DFT results

According to HSE06 hybrid DFT, Pt on Al's site in α-Al2O3 in R-3c (charge +2, spin 1/2, about C1 symmetry, nucleus: O with 3 Al at 1.92 to 2.11 Å and 1 Pt at 1.95 Å, 1.95 Å from the atom with the most spin) has a Fermi contact hyperfine coupling a_iso of ¹⁷O of -2.47 MHz, a ¹⁷O anisotropic hfi parameter (A∥ − a)/2 of -8.65 MHz, a ¹⁷O quadrupole coupling constant of -6.04 MHz, a quadrupolar asymmetry parameter η_Q of 0.61, a Voronoi spin population of the atom of 0.040 electrons and a spin-up minus spin-down s occupation in the atom's PAW sphere of 0.001 electrons.

At the DD-PBE0 on HSE06 geometries level, La substituting for Hf (La_Hf) in ferroelectric orthorhombic HfO₂ (charge 0, spin 1/2, about C1 symmetry, nucleus: O with 1 O at 2.08 Å and 4 Hf at 2.19 to 2.32 Å, 2.08 Å from the atom with the most spin) (remark: a lower, rearranged state exists; the electron may be partly the host's own) shows a Fermi contact hyperfine coupling a_iso of ¹⁷O of -66.7 MHz, a ¹⁷O anisotropic hfi parameter (A∥ − a)/2 of -64.3 MHz, a ¹⁷O quadrupole coupling constant of -6.24 MHz and a Voronoi spin population of the atom of 0.391 electrons.

At the r²SCAN on HSE06 geometries level, an O vacancy complexed with N substituting for O (V_O–N_O) in cubic magnesium oxide (MgO) in Fm3̄m, no. 225 (charge +2, spin 1/2, about C2 symmetry, nucleus: O with 6 Mg at 2.07 to 2.17 Å, 2.9 Å from the atom with the most spin, mean of 2 alike) (remark: in a test radical the isotropic part was over 25% off the all-electron value) shows a Fermi contact hyperfine coupling a_iso of ¹⁷O of -4.35 MHz and a ¹⁷O anisotropic hfi parameter (A∥ − a)/2 of -4.20 MHz.

According to PBEsol on HSE06 geometries, Ca substituting for Ga complexed with Al substituting for Ga (Ca_Ga–Al_Ga) in monoclinic Ga₂O₃ (charge +1, spin 1, on the Ga site with 6 O at a mean 2.00 Å and the Ga site with 6 O at a mean 2.00 Å, about C1 symmetry, nucleus: O with 2 Ga at 1.90 to 2.07 Å and 1 Ca at 2.31 Å, with the most spin) has a Fermi contact hyperfine coupling a_iso of ¹⁷O of -12.5 MHz, a ¹⁷O anisotropic hfi parameter (A∥ − a)/2 of -39.4 MHz, a ¹⁷O quadrupole coupling constant of -7.31 MHz and a Voronoi spin population of the atom of 0.540 electrons.

At the DD-PBE0 on HSE06 geometries level, C on O's site next to Si on Zr's site in monoclinic ZrO2 in P21/c (charge -1, spin 1/2, on the O site with 4 Zr at a mean 2.21 Å, about C1 symmetry, nucleus: O with 3 Zr at 2.07 to 2.13 Å, 2.58 Å from the atom with the most spin) (remark: this charge is never the stable one) shows a Fermi contact hyperfine coupling a_iso of ¹⁷O of -26.3 MHz, a ¹⁷O anisotropic hfi parameter (A∥ − a)/2 of -11.7 MHz, a ¹⁷O quadrupole coupling constant of 1.45 MHz and a Voronoi spin population of the atom of 0.074 electrons.

According to HSE06 hybrid DFT, Ti substituting for Y (Ti_Y) in C-type Y₂O₃ (charge 0, spin 1/2, on the Y site with 6 O at a mean 2.28 Å, about S6 symmetry, nucleus: O with 1 Ti at 2.15 Å and 3 Y at 2.28 to 2.32 Å, 2.15 Å from the atom with the most spin, mean of 6 alike) has a Fermi contact hyperfine coupling a_iso of ¹⁷O of 1.72 MHz, a ¹⁷O anisotropic hfi parameter (A∥ − a)/2 of -1.95 MHz, a ¹⁷O quadrupole coupling constant of -1.49 MHz, a quadrupolar asymmetry parameter η_Q of 0.24 and a Voronoi spin population of the atom of 0.011 electrons.

According to DD-PBE0 on HSE06 geometries, N substituting for O complexed with Ga substituting for Hf (N_O–Ga_Hf) in ordered Hf₀.₅Zr₀.₅O₂ in Pc, no. 7 (polar orthorhombic phase, Hf and Zr in alternate (001) planes, charge -1, spin 1/2, on the O site with 2 Hf and 1 Zr at a mean 2.11 Å, about C1 symmetry, nucleus: O with 1 Hf at 2.00 Å, 1 Ga at 2.10 Å and 1 Zr at 2.11 Å, 2.7 Å from the atom with the most spin) (remark: this charge is never the stable one) has a Fermi contact hyperfine coupling a_iso of ¹⁷O of -5.56 MHz, a ¹⁷O anisotropic hfi parameter (A∥ − a)/2 of -3.76 MHz and a Voronoi spin population of the atom of 0.020 electrons.

At the r²SCAN on HSE06 geometries level, Mg substituting for Si complexed with Ga substituting for Si (Mg_Si–Ga_Si) in α-quartz SiO₂ (charge 0, spin 1/2, about C1 symmetry, nucleus: O with 1 O at 1.33 Å and 1 Mg at 2.13 Å, part of the defect and with the most spin) (remark: in a test radical the isotropic part was over 25% off the all-electron value) shows a Fermi contact hyperfine coupling a_iso of ¹⁷O of -86.1 MHz and a ¹⁷O anisotropic hfi parameter (A∥ − a)/2 of -112 MHz.

According to r²SCAN on HSE06 geometries, vanadium substituting for Hf in tetragonal HfSiO₄ in I4₁/amd, no. 141 (charge 0, spin 1/2, about D2d symmetry, nucleus: O with 1 Si at 1.63 Å, 1 V at 2.05 Å and 1 Hf at 2.27 Å, 2.05 Å from the atom with the most spin, mean of 4 alike) (remark: in a test radical the isotropic part was over 25% off the all-electron value) has a Fermi contact hyperfine coupling a_iso of ¹⁷O of 4.96 MHz and a ¹⁷O anisotropic hfi parameter (A∥ − a)/2 of -3.50 MHz.

At the PBEsol on HSE06 geometries level, Zr substituting for La complexed with Si substituting for La (Zr_La–Si_La) in hexagonal La₂O₃ (charge +1, spin 1/2, about Cs symmetry, nucleus: O with 1 Si at 1.65 Å, 1 Zr at 2.45 Å and 2 La at 2.62 Å, 2.45 Å from the atom with the most spin) (remark: this charge is never the stable one) shows a Fermi contact hyperfine coupling a_iso of ¹⁷O of -15.1 MHz, a ¹⁷O anisotropic hfi parameter (A∥ − a)/2 of -0.96 MHz, a ¹⁷O quadrupole coupling constant of -2.77 MHz and a Voronoi spin population of the atom of 0.041 electrons.